Within harmonic transition-state theory on rev-vdW-DF2, the dissociation of adsorbed SiH$_3$CH$_2$CHCH$_2$ into adsorbed SiH$_2$CH$_2$CHCH$_2$ and H on the Co/Si-terminated CoSi(100) surface (remark: this method missed its lab check on barriers; the barrier may be too low, as DFT didn't follow the whole path; it probably has a faster way to split) is found to have a log₁₀ of the forward rate constant k$_f$ (s⁻¹) at 200 °C of 10.8, a log₁₀ of the forward rate constant k$_f$ (s⁻¹) at 300 °C of 11.2, a log₁₀ of the forward rate constant k$_f$ (s⁻¹) at 400 °C of 11.4, a log10 of the backward rate constant in site⁻¹ s⁻¹ at 300 °C and unit coverages of 7.1 and a log10 of the fraction of gas-phase collisions with the surface that lead to reaction at 300 °C of 0.0.